Computed values

Formula, Space group, System, Theory, A_iso(¹³C) [MHz], "Dipolar part of the ¹³C hyperfine interaction, (A∥ − A_iso)/2 [MHz]", Atomic spin population (Voronoi partitioning) [electrons]
C, "Fd3̄m, no. 227", "Be–vacancy pair (Be(C)–V(C)), charge -3, spin 1/2, about Cs symmetry, nucleus: C with 4 C at 1.54 to 1.56 Å, 2.48 Å from the atom with the most spin, mean of 2 alike", DD-PBE0 on HSE06 geometries, 17.1, 2.25, 0.017
4H-SiC, P63mc, "Cl on C's site next to Ti on Si's site, 4H polytype, charge -1, spin 1, on the quasi-cubic site of C and the quasi-cubic site of Si, about Cs symmetry, nucleus: C with 3 Si at 1.81 to 1.82 Å and 1 Ti at 2.05 Å, 2.05 Å from the atom with the most spin, mean of 3 alike", DD-PBE0 on HSE06 geometries, -5.96, 1.41, 0.038